Computed values

We ran PBE+U on Pb2ZrMnO6 (space group P4mm, No. 99) and found that its a is 5.640 Å and its unit-cell parameter c is 4.264 Å.
When Ti2Au3In3 (space group Amm2, No. 38) (at 6 GPa) is calculated with PBEsol, the a is 4.667 Å, the unit-cell parameter b is 5.996 Å, the unit-cell parameter c is 9.993 Å, the mass density is 12.25 g/cm3, the nearest-neighbor distance averaged over all atoms is 2.815 Å and the shortest In–neighbor distance in the first coordination shell is 2.838 Å.
When Na3V6O13 (space group C2/m) is calculated with PBE+U, the a is 14.67 Å, the unit-cell parameter b is 3.856 Å, the unit-cell parameter c is 9.411 Å and the interaxial angle β in the conventional cell is 102.1 deg.
We ran PBEsol on CdSn4S5 (space group I4/mmm) (-0.75% biaxial strain in the (001) plane) and found that its a is 4.006 Å, its unit-cell parameter c is 28.38 Å, its mass density is 5.452 g/cm3, its nearest-neighbor distance averaged over all atoms is 2.710 Å, its shortest Cd–neighbor distance in the first coordination shell is 2.637 Å and its distance from Cd to its farthest first-shell neighbor is 2.833 Å.
When Nb4AlTe8 (space group F-43m) (+3% biaxial strain in the (111) plane) is calculated with PBEsol, the a is 11.20 Å, the mass density is 6.720 g/cm3, the nearest-neighbor distance averaged over all atoms is 2.690 Å, the shortest Te–neighbor distance in the first coordination shell is 2.642 Å, the distance from Te to its farthest first-shell neighbor is 3.011 Å and the strain along the (111) plane normal is -2.390 %.
When BaSrHfTiO6 (space group Pmmm) (-3% uniaxial strain along [001]) is calculated with PBEsol, the a is 4.077 Å, the unit-cell parameter b is 5.744 Å, the unit-cell parameter c is 5.520 Å, the mass density is 7.030 g/cm3, the nearest-neighbor distance averaged over all atoms is 2.131 Å and the shortest O–neighbor distance in the first coordination shell is 1.934 Å.
When Li4GeSiS6 (space group Cm, No. 8) is calculated with PBE, the a is 6.816 Å, the unit-cell parameter b is 11.74 Å, the unit-cell parameter c is 6.105 Å, the mass density is 2.181 g/cm3, the nearest-neighbor distance averaged over all atoms is 2.244 Å and the interaxial angle β in the conventional cell is 90.35 deg.
We ran PBE on Sr2Hg2CTe (space group P-6, No. 174) (at 1 GPa) and found that its a is 7.937 Å, its unit-cell parameter c is 8.782 Å, its mass density is 7.446 g/cm3, its nearest-neighbor distance averaged over all atoms is 2.884 Å, its shortest Te–neighbor distance in the first coordination shell is 3.174 Å and its distance from Te to its farthest first-shell neighbor is 3.476 Å.
We ran PBE+U on GdAg3Al7 (space group R-3c, No. 167) and found that its a is 8.168 Å and its unit-cell parameter c is 21.25 Å.
We ran r²SCAN+D3(BJ) on As4S4TeSe (space group Imm2) (-3% uniaxial strain along [100]) and found that its a is 6.106 Å, its unit-cell parameter b is 6.399 Å, its unit-cell parameter c is 14.04 Å, its mass density is 3.840 g/cm3, its nearest-neighbor distance averaged over all atoms is 2.324 Å and its shortest As–neighbor distance in the first coordination shell is 2.256 Å.
When PtPdSi2 (space group Pmn21) (-1% uniaxial strain along [010]) is calculated with PBE, the a is 3.577 Å, the unit-cell parameter b is 5.577 Å, the unit-cell parameter c is 6.078 Å, the mass density is 9.797 g/cm3, the nearest-neighbor distance averaged over all atoms is 2.441 Å and the shortest Si–neighbor distance in the first coordination shell is 2.431 Å.
When WMoIrCoCu4 (space group Amm2) (+1% biaxial strain in the (001) plane) is calculated with r2SCAN, the a is 4.309 Å, the unit-cell parameter b is 5.264 Å, the unit-cell parameter c is 9.192 Å, the mass density is 12.51 g/cm3, the nearest-neighbor distance averaged over all atoms is 2.502 Å and the shortest Mo–neighbor distance in the first coordination shell is 2.492 Å.